Calculated properties

derived from a calculation of effective masses (r2SCAN on HSE06+D3's structure, without spin-orbit coupling) predicts that Lu2Br2Cl [C2/m] has a limited conduction-band density-of-states mass md from r²SCAN of 2.20 m_e.

derived from a calculation of effective masses (r2SCAN on HSE06+D3's structure, without spin-orbit coupling) predicts that Y2CBr2 [R-3m] has a limited conduction-band density-of-states mass md from r²SCAN of 1.22 m_e.